[r²SCAN+rVV10] CuZn2F8 in P-1, triclinic: average QTAIM atomic volume of Cu = 6.5 Å³, average QTAIM atomic volume of Zn = 8.9 Å³, average QTAIM atomic volume of F = 12.5 Å³
[r²SCAN+rVV10] C12H14CdCl4N2 in P21/c, monoclinic: average QTAIM atomic volume of N = 13.2 Å³, average QTAIM atomic volume of H = 4.7 Å³, average QTAIM atomic volume of Cd = 15.5 Å³, average QTAIM atomic volume of C = 11.0 Å³, average QTAIM atomic volume of Cl = 30.9 Å³
[r²SCAN+rVV10] AsTe in I4/mmm, tetragonal: average QTAIM atomic volume of As = 23.9 Å³, average QTAIM atomic volume of Te = 29.9 Å³
[DFT (r2SCAN)] TaPt9Ga2 in P4/mmm, tetragonal: average QTAIM atomic volume of Ta = 11.3 Å³, average QTAIM atomic volume of Pt = 16.6 Å³, average QTAIM atomic volume of Ga = 10.6 Å³